When Pt₂Te₃ (R-3m) (r2SCAN-relaxed structure) is calculated with PBEsol + Boltzmann transport with a constant relaxation time (remark: the same calculation in r2SCAN missed its lab check on Hall coefficients for a constant mean free path; without dispersion, so weakly bound layers or chains may lie too far apart; so anisotropic that a polycrystal's value can lie far from the mean), the ordinary weak-field Hall coefficient at 295 K (negative if electron-like) (field along a) is 3.62 ×10⁻¹⁰ m³/C, the ordinary weak-field Hall coefficient at 295 K (negative if electron-like) (field along c) is 7.38 ×10⁻¹⁰ m³/C and the ordinary weak-field Hall coefficient at 295 K (negative if electron-like) (averaged over directions) is 4.87 ×10⁻¹⁰ m³/C.
When SrNbO3 (Pnma) (r2SCAN structure, axes a < c < b) is calculated with PBEsol + Boltzmann transport with a constant mean free path (remark: the same calculation in r2SCAN missed its lab check), the ordinary weak-field Hall coefficient at 295 K (negative if electron-like) (field along a) is -3.08 ×10⁻¹⁰ m³/C, the ordinary weak-field Hall coefficient at 295 K (negative if electron-like) (field along b) is -3.12 ×10⁻¹⁰ m³/C, the ordinary weak-field Hall coefficient at 295 K (negative if electron-like) (field along c) is -3.05 ×10⁻¹⁰ m³/C and the ordinary weak-field Hall coefficient at 295 K (negative if electron-like) (averaged over directions) is -3.08 ×10⁻¹⁰ m³/C.
We ran r2SCAN + Boltzmann transport with a constant relaxation time on NbRh (P2/m) (DFT-r2SCAN optimised structure, b_0 < a_0 < c_0) (remark: this method missed its lab check on Hall coefficients for a constant mean free path; the lattice has imaginary phonons at 295 K in one or more functionals) and found that its ordinary weak-field Hall coefficient at 295 K (negative if electron-like) (averaged over directions) is 1.25 ×10⁻¹⁰ m³/C.
We ran r2SCAN + Boltzmann transport with a constant mean free path on ψ-Au₃In₂ (r2SCAN-relaxed structure) (remark: this method missed its lab check; the lattice has imaginary phonons at 295 K in one or more functionals; the bands' parts of the mean Hall coefficient nearly cancel, so unequal scattering could change even its sign) and found that its ordinary weak-field Hall coefficient at 295 K (negative if electron-like) (field along a) is 0.553 ×10⁻¹⁰ m³/C, its ordinary weak-field Hall coefficient at 295 K (negative if electron-like) (field along c) is 0.769 ×10⁻¹⁰ m³/C and its ordinary weak-field Hall coefficient at 295 K (negative if electron-like) (averaged over directions) is 0.625 ×10⁻¹⁰ m³/C.
When Pd₇Se₂ (P2₁/c) (DFT-r2SCAN optimised structure, b_0 < a_0 < c_0) is calculated with r2SCAN + Boltzmann transport with a constant relaxation time (remark: this method missed its lab check on Hall coefficients for a constant mean free path; the mean Hall coefficient's sign depends on the scattering that is assumed), the ordinary weak-field Hall coefficient at 295 K (negative if electron-like) (averaged over directions) is 1.19 ×10⁻¹⁰ m³/C.
When beta-MoTe₂ (DFT-r2SCAN optimised structure, b_0 < a_0 < c_0) is calculated with r2SCAN with spin–orbit coupling + Boltzmann transport with a constant relaxation time (remark: the same calculation in r2SCAN missed its lab check on Hall coefficients for a constant mean free path; without dispersion, so weakly bound layers or chains may lie too far apart; its Fermi surface is small, so slight doping could change this greatly; so anisotropic that a polycrystal's value can lie far from the mean), the ordinary weak-field Hall coefficient at 295 K (negative if electron-like) (averaged over directions) is -114 ×10⁻¹⁰ m³/C.
We ran r2SCAN with spin–orbit coupling + Boltzmann transport with a constant relaxation time on Ta₂CrB₂ (P4/mbm) (r2SCAN-relaxed structure) (remark: the same calculation in r2SCAN missed its lab check on Hall coefficients for a constant mean free path; a component's sign depends on the scattering that is assumed) and found that its ordinary weak-field Hall coefficient at 295 K (negative if electron-like) (field along a) is -15.1 ×10⁻¹⁰ m³/C, its ordinary weak-field Hall coefficient at 295 K (negative if electron-like) (field along c) is -29.3 ×10⁻¹⁰ m³/C and its ordinary weak-field Hall coefficient at 295 K (negative if electron-like) (averaged over directions) is -19.9 ×10⁻¹⁰ m³/C.
When CaIr2Ge2 (I4/mmm) (r2SCAN structure) is calculated with r2SCAN + Boltzmann transport with a constant relaxation time (remark: this method missed its lab check on Hall coefficients for a constant mean free path), the ordinary weak-field Hall coefficient at 295 K (negative if electron-like) (field along a) is 3.83 ×10⁻¹⁰ m³/C, the ordinary weak-field Hall coefficient at 295 K (negative if electron-like) (field along c) is -0.611 ×10⁻¹⁰ m³/C and the ordinary weak-field Hall coefficient at 295 K (negative if electron-like) (averaged over directions) is 2.35 ×10⁻¹⁰ m³/C.
We ran r2SCAN with spin–orbit coupling + Boltzmann transport with a constant relaxation time on beta-LiSn (I4₁/amd) (r2SCAN-relaxed structure) (remark: the same calculation in r2SCAN missed its lab check on Hall coefficients for a constant mean free path) and found that its ordinary weak-field Hall coefficient at 295 K (negative if electron-like) (field along a) is 7.02 ×10⁻¹⁰ m³/C, its ordinary weak-field Hall coefficient at 295 K (negative if electron-like) (field along c) is 2.01 ×10⁻¹⁰ m³/C and its ordinary weak-field Hall coefficient at 295 K (negative if electron-like) (averaged over directions) is 5.35 ×10⁻¹⁰ m³/C.
We ran PBEsol + Boltzmann transport with a constant relaxation time on SrSn (Cmcm) (geometry optimized at the r²SCAN level, axis convention c < a < b) (remark: the same calculation in r2SCAN missed its lab check on Hall coefficients for a constant mean free path; the mean Hall coefficient's sign depends on the scattering that is assumed; so anisotropic that a polycrystal's value can lie far from the mean) and found that its ordinary weak-field Hall coefficient at 295 K (negative if electron-like) (field along a) is -8.05 ×10⁻¹⁰ m³/C, its ordinary weak-field Hall coefficient at 295 K (negative if electron-like) (field along b) is 12.6 ×10⁻¹⁰ m³/C, its ordinary weak-field Hall coefficient at 295 K (negative if electron-like) (field along c) is 3.58 ×10⁻¹⁰ m³/C and its ordinary weak-field Hall coefficient at 295 K (negative if electron-like) (averaged over directions) is 2.71 ×10⁻¹⁰ m³/C.
We ran r2SCAN with spin–orbit coupling + Boltzmann transport with a constant mean free path on NbOsTe₄ (Pmn2₁) (r²SCAN geometry, a < b < c setting) (remark: the same calculation in r2SCAN missed its lab check; without dispersion, so weakly bound layers or chains may lie too far apart; so anisotropic that a polycrystal's value can lie far from the mean) and found that its ordinary weak-field Hall coefficient at 295 K (negative if electron-like) (field along a) is 7.57 ×10⁻¹⁰ m³/C, its ordinary weak-field Hall coefficient at 295 K (negative if electron-like) (field along b) is 10.8 ×10⁻¹⁰ m³/C, its ordinary weak-field Hall coefficient at 295 K (negative if electron-like) (field along c) is 12.6 ×10⁻¹⁰ m³/C and its ordinary weak-field Hall coefficient at 295 K (negative if electron-like) (averaged over directions) is 10.3 ×10⁻¹⁰ m³/C.
We ran PBEsol + Boltzmann transport with a constant relaxation time on IrBi₂ (P2₁/c) (DFT-r2SCAN optimised structure, b_0 < a_0 < c_0) (remark: the same calculation in r2SCAN missed its lab check on Hall coefficients for a constant mean free path; without dispersion, so weakly bound layers or chains may lie too far apart; so anisotropic that a polycrystal's value can lie far from the mean) and found that its ordinary weak-field Hall coefficient at 295 K (negative if electron-like) (averaged over directions) is 14.5 ×10⁻¹⁰ m³/C.